HISS gives a (10-10)-oriented Zr2NiZn3 surface in P6_3/mmc (t_film = 13.2 Å) (remark: doubtful: it includes the strain energy of another functional's geometry) an E_surf of 1.74 J m⁻².

MACE-MPA-0 (machine-learned potential) gives the (110) surface of HfSeTe in F-43m (11.0 Å film) an E_surf of 0.32 J m⁻².

r²SCAN gives a (10-11)-oriented TaMo6 surface in R-3m (t_film = 7.6 Å) an E_surf of 3.34 J m⁻².

HSE gives a (11-20)-oriented Ti2Ta2Ru3Cu surface in R3m (t_film = 8.7 Å) (remark: doubtful: it includes the strain energy of another functional's geometry) an E_surf of 2.37 J m⁻².

HSE predicts that a (001)-oriented UMoC2 surface in Pnma (t_film = 16.5 Å) (remark: doubtful: it includes the strain energy of another functional's geometry) has an E_surf of 3.28 J m⁻².

PBEsol+D3 predicts that a (11-20)-oriented ordered Hg0.75Zn0.25Te surface in R3m (t_film = 6.8 Å) (remark: doubtful: it includes the strain energy of another functional's geometry) has an E_surf of 0.44 J m⁻².

r²SCAN+SOC predicts that a (100)-oriented BaSrCdPBi surface in Cmc2_1 (t_film = 4.6 Å) (remark: doubtful: it includes the strain energy of another functional's geometry) has an E_surf of 0.65 J m⁻².

r²SCAN gives a (100)-oriented Y2Cu2O5 surface in C2/m (t_film = 5.7 Å) an E_surf of 0.85 J m⁻².

r²SCAN+SOC predicts that a (110)-oriented Ba4Mg5La surface in P4/mmm (t_film = 5.9 Å) (remark: doubtful: it includes the strain energy of another functional's geometry) has an E_surf of 0.47 J m⁻².

HSEsol gives a (001)-oriented BeP2 surface in P4_12_12 (t_film = 17.0 Å) (remark: doubtful: it includes the strain energy of another functional's geometry) an E_surf of 0.88 J m⁻².

r²SCAN gives a (001)-oriented LaAu4 surface in I4/mmm (t_film = 9.7 Å) an E_surf of 0.85 J m⁻².

PET-OMat-S (machine-learned potential) gives a (110)-oriented Hf3TaFe4 surface in P4/mmm (t_film = 8.7 Å) an E_surf of 2.09 J m⁻².

r²SCAN predicts that a (0001)-oriented Ca3Mg4 surface in P6_3/m (t_film = 13.6 Å) has an E_surf of 0.56 J m⁻².

HSE predicts that a (110)-oriented In2SbBi surface in I-42d (t_film = 7.0 Å) (remark: doubtful: it includes the strain energy of another functional's geometry) has an E_surf of 0.37 J m⁻².

PET-MAD-S 1.6 (machine-learned potential) gives a (010)-oriented NbW2Mo3 surface in Cmmm (t_film = 14.2 Å) an E_surf of 3.82 J m⁻².

r²SCAN predicts that the (001) surface of TaNb4Se2S2 in C2/m (13.9 Å film) has an E_surf of 0.76 J m⁻².

HSE predicts that the (11-20) surface of Ba2Pt in R-3m (6.8 Å film) (remark: doubtful: it includes the strain energy of another functional's geometry) has an E_surf of 0.48 J m⁻².

vdW-DF3-opt2 predicts that a (11-20)-oriented Hf6CN2 surface in P-31m (t_film = 11.1 Å) (remark: doubtful: it includes the strain energy of another functional's geometry) has an E_surf of 2.71 J m⁻².

HSE predicts that the (010) surface of In2Te in Cmcm (6.5 Å film) (remark: doubtful: it includes the strain energy of another functional's geometry) has an E_surf of 0.25 J m⁻².

r²SCAN gives a (100)-oriented Fe2Pd3Ni surface in C2/m (t_film = 11.8 Å) an E_surf of 1.85 J m⁻².

In the lab, CdO (Fm-3m) shows a mean surface energy of 0.5 J/m² (rough surface enthalpy from heat of dissolution of powder, heat of solution calorimetry). r²SCAN gives a (101)-oriented CdO surface in I4/mcm (t_film = 8.0 Å) an E_surf of 0.78 J m⁻².

HISS predicts that a (101)-oriented Ru2CoAl3 surface in P4/mmm (t_film = 11.1 Å) (remark: doubtful: it includes the strain energy of another functional's geometry) has an E_surf of 2.86 J m⁻².

HSE gives a (10-10)-oriented Au3Ag3Ga surface in P6_3/m (t_film = 13.1 Å) (remark: doubtful: it includes the strain energy of another functional's geometry) an E_surf of 0.84 J m⁻².

SOGGA gives a (100)-oriented ordered In0.5Al0.5Sb surface in P-4m2 (t_film = 20.2 Å) (remark: doubtful: it includes the strain energy of another functional's geometry) an E_surf of 0.54 J m⁻².